Computed values

amorphous HfO2 with 6.7 OH per nm², reaction O-[C3H9Si]* + HfCp(OMe)3 → O-Hf(C5H5)(OMe)2* + [C3H9Si]OMe (HfCp(OMe)3 = (cyclopentadienyl)trimethoxohafnium) at a full inhibitor layer of (dimethylamino)trimethylsilane (bound by SiMe3(NMe2) + H* → SiC3H9* + C2H7N; 2.5 per nm²), 1.19 nm² cell by optB88-vdW//r²SCAN+rVV10 (remark: not checked against measurements; one patch of a glass that a learned potential made) -> energy of the adsorbed products relative to the separated reactants -0.27 eV
OH-terminated amorphous SiO2 (4.1 OH nm⁻²), reaction [C8H17O3P]H* + HfCp(NMe2)3 → [C8H17O3P]Hf(C5H5)(NMe2)2* + HNMe2 (HfCp(NMe2)3 = (cyclopentadienyl)tris(dimethylamido)hafnium) at a full inhibitor layer of octylphosphonic acid (bound by OctPO3H2 + OH* → PC8H18O3* + H2O; 4.1 per nm²), less one molecule per cell,, surface cell area 1.45 nm² by rev-vdW-DF2//r²SCAN+rVV10 (remark: not checked against measurements; one patch of a glass that a learned potential made; the reference layer relaxed to a lower form; the slab has a lower form) -> reaction energy from the separated reactants to the separated products -0.56 eV
bare Ta(110), reaction MoCl5 → MoCl4* + Cl* at a full inhibitor layer of aniline (bound by aniline → C6H6N* + ½ H2; 2.4 per nm²), 1.23 nm² cell by r²SCAN+rVV10 (remark: not checked against measurements; a product has no bond to the surface, and might desorb) -> energy of the adsorbed products relative to the separated reactants -2.72 eV
Ru (0001), bare, reaction [C8H18O3P]H* + Ru(EtCp)2 → [C8H18O3P]Ru(EtCp)* + EtCpH (Ru(EtCp)2 = bis(ethylcyclopentadienyl)ruthenium) at a full inhibitor layer of octylphosphonic acid (bound by OctPO3H2 → PC8H18O3* + ½ H2; 5.7 per nm²), less one molecule per cell,, surface cell area 1.57 nm² by r²SCAN+rVV10 (remark: not checked against measurements; a product has no bond to the surface, and might desorb; the reference layer relaxed to a lower form) -> energy of the adsorbed products relative to the separated reactants 2.49 eV
Mo (110), bare, reaction MoO2Cl2 → MoOCl2* + O* at a full inhibitor layer of hexanethiol (bound by HexSH → C6H13S* + ½ H2; 5.9 per nm²), less one molecule per cell,, surface cell area 1.54 nm² by r²SCAN+rVV10 (remark: not checked against measurements; the inhibitors move aside, over an unknown barrier; the reference layer relaxed to a lower form) -> energy of the adsorbed products relative to the separated reactants -3.99 eV
clean NiSi(010) (Pnma setting, b the shortest axis), reaction Hf(NEtMe)4 → HfC9H24N3* + C3H8N* (Hf(NEtMe)4 = tetrakis(ethylmethylamido)hafnium), surface cell area 2.26 nm² by r²SCAN+rVV10 (remark: not checked against measurements; the slab has a lower form) -> energy of the adsorbed products relative to the separated reactants -3.70 eV
Cu (111), bare, reaction Ru(chd)(CO)3 → Ru(chd)(CO)2* + CO* (Ru(chd)(CO)3 = tricarbonyl(1,3-cyclohexadiene)ruthenium) at a full inhibitor layer of acetic acid (bound by AcOH → C2H3O2* + ½ H2; 6.7 per nm²), less one molecule per cell,, surface cell area 1.48 nm² by optB88-vdW//r²SCAN+rVV10 (remark: not checked against measurements) -> energy of the adsorbed products relative to the separated reactants 0.24 eV
Si(100)-(2×1), with one H on each dimer atom, reaction Ru(acac)2(CO)2 → Ru(acac)(CO)2* + acac* (opening one of the surface's Si-Si bonds; Ru(acac)2(CO)2 = bis(acetylacetonato)dicarbonylruthenium), 2.36 nm² cell by HSE06-D3(BJ)//r²SCAN+rVV10 (remark: not checked against measurements; other bonds change too) -> energy of the adsorbed products relative to the separated reactants 0.19 eV